Computed values

GGA-PBEsol run on amorphous SiO2 surface with 4.1 OH groups per nm², band of the Si-O stretch of O bonded to Hf and Si (mixed with the bend of OH bonded to Hf and Si; the higher in wavenumber of 2 such; one mode per cell) at the reacting site after the step O-H* + O-Hf(OH)3* → (O)2Hf(OH)2* + H2O (earlier: HfCl4 binds at O-H and loses Cl as HCl, then H2O replaces the grafted group's Cl with OH, releasing HCl (three times)), in-plane cell area of 1.5 nm² (remark: not checked against measurements; one small patch, and a learned potential made the glass; the product may have lower forms; rough, from few k-points) finished: infrared intensity (per cell, summed over both in-plane directions) = 33 km/mol
GGA-PBEsol run on (0001)-oriented β-Si3N4 with 6.0 NH2 and 6.0 NH surface species per nm², band of the symmetric N-H stretch of weakly hydrogen-bonded NH2 bonded to Si (5 modes per cell) at the reacting site before the step Ru(dmbd)(CO)3 → Ru(dmbd)(CO)2* + CO (dmbd = 2,3-dimethylbutadiene), in-plane cell area of 1.5 nm² (remark: not checked against measurements; rough, from few k-points) finished: infrared intensity (per cell, summed over both in-plane directions) = 1200 km/mol
r2SCAN+rVV10 run on bare Ru(0001) surface, band of the antisymmetric C-H stretch of CH3 bonded to N (the higher in wavenumber of 2 such; 7 modes per cell) at the reacting site after the step Hf(NMe2)4 → Hf(NMe2)3* + NMe2*, in-plane cell area of 1.0 nm² (remark: not checked against measurements; the product may have lower forms) finished: infrared intensity (per cell, field normal to the surface) = 45 km/mol